Computed values

Experimentally, MgV3O8 (orthorhombic) has a density of 3.39 g/cm³ (observed density). According to r²SCAN+U, MgV3O8 (P21/c) has a shear modulus G of 45.8 GPa, a Young's modulus of 120 GPa, a Poisson ratio of 0.31, a density ρ of 3.40 g/cm^3, an inverse volume compressibility of 99.3 GPa and a universal elastic anisotropy index of 0.49.
At the r²SCAN+rVV10 level, Ag(NO3)2 (C2/c) shows an average electron effective mass of 1.70 m_0.
According to GW (G0W0 from r²SCAN), MgSe2O5 (Pbcn) has a calculated band-gap energy of 5.50 eV.
According to r2SCAN, Ir$_3$Rh$_2$Co$_2$ (No. 12) has an average QTAIM charge of Co of 0.47 e, an average QTAIM charge of Rh of -0.04 e and an average QTAIM charge of Ir of -0.28 e.
At the r²SCAN+rVV10 level, EuCd2Sb2 (P-3m1) shows a barycentre of the filled part of the Sb 5s band referenced to the Fermi energy of -10.04 eV, a Sb 5p orbital occupancy per atom of 4.3 and a barycentre of the filled part of the Sb 5p band referenced to the Fermi energy of -3.01 eV.
At the r2SCAN level, Y2Ni3AuGe4 (P-4m2) shows a density of states at the Fermi energy including spin-orbit interaction of 0.43 per eV per atom.
According to r²SCAN+rVV10, C$_{11}$H$_4$O$_3$S$_2$ (No. 4) has a ratio of bulk modulus to shear modulus of 1.78, a speed of longitudinal sound waves of 3.80 km/s, a shear wave velocity of 2.15 km/s, an average sound velocity of 2.39 km/s, a Debye temperature (Θ$_D$) of 314 K and a minimum lattice contribution to the thermal conductivity of 0.88 W/mK.
At the r²SCAN+rVV10 level, TbTlTe$_2$ (No. 166) shows an average QTAIM charge of Tl of 0.50 e, an average QTAIM charge of Tb of 1.76 e and an average QTAIM charge of Te of -1.13 e.
At the r²SCAN+rVV10 level, C$_{10}$H$_{11}$AuIN$_3$ (No. 2) shows an electric field gradient V$_{zz}$ at I of 53.1 ×10²¹ V/m², an asymmetry parameter η of the I EFG tensor of 0.10, an unsigned quadrupole coupling constant (QCC) of I of 883 MHz and a maximum iodine nuclear quadrupole resonance (NQR) frequency of 264 MHz.
According to r2SCAN, AlCuNi (No. 194) has a 450 nm reflectance of 47 %, a 550 nm reflectance of 48 %, a 633 nm reflectance of 47 % and a 650 nm reflectance of 50 %.
At the r2SCAN level, Al$_2$Au$_{12}$Ag$_5$ (No. 71) shows a ρλ figure of merit along the worst transport axis of 14.7 ×10⁻¹⁶ Ω m².
At the r²SCAN+U+rVV10 level, Rb4NaMn3Br12 (Im-3m) shows a local magnetic moment on Mn of 4.36 μB.